DFT results

compound; system; method; remark; log10 of the rate constant of the reaction from the adsorbed state in s⁻¹ (250 °C)
amorphous Si₃N₄ surface with 4.3 NH₂ nm⁻² and 4.3 NH nm⁻²; "reaction Ru(chd)(CO)3 → RuC9H8O3(NH2)* (in which the surface's Si-N bond parts, with what it took from the surface in brackets; Ru(chd)(CO)3 = tricarbonyl(1,3-cyclohexadiene)ruthenium) at a full inhibitor layer of butanal (bound by butanal → C4H8O*; 0.9 per nm²), 1.16 nm² surface unit cell, gas-phase pressure of 10 Pa"; transition-state theory on rev-vdW-DF2//r²SCAN+rVV10; "not checked against measurements; its edge-sharing tetrahedra may be unusually reactive; one patch of a glass that a learned potential made; the slab has a lower form; with estimated vibrations"; -0.7
amorphous HfO2 with 6.7 OH per nm²; "reaction O-H* + Hf(NMe2)4 → O-Hf(NMe2)3* + HNMe2 (Hf(NMe2)4 = tetrakis(dimethylamido)hafnium) at a full inhibitor layer of ethanol (bound by EtOH + OH* → C2H5O* + H2O; 5.9 per nm²), 1.19 nm² cell, gas at 10 Pa"; transition-state theory on rev-vdW-DF2//r²SCAN+rVV10; "not checked against measurements; a lower path may exist; from a constrained structure, not a true saddle; one patch of a glass that a learned potential made; with estimated vibrations"; -32.7
a-SiO₂ slab with 4.1 surface OH per nm²; "reaction O-H* + AlMe2(OiPr) → O-AlMe(OiPr)* + CH4 (AlMe2(OiPr) = isopropoxodimethylaluminium) at a full inhibitor layer of bis(dimethylamino)dimethylsilane (bound by SiMe2(NMe2)2 + H* → SiC4H12N* + C2H7N; 2.1 per nm²), less one molecule per cell,, 1.45 nm² surface unit cell, gas-phase pressure of 10 Pa"; transition-state theory on ωB97M-V//r²SCAN+rVV10; "not checked against measurements; one patch of a glass that a learned potential made; the reference layer relaxed to a lower form; the slab has a lower form; with estimated vibrations"; -0.7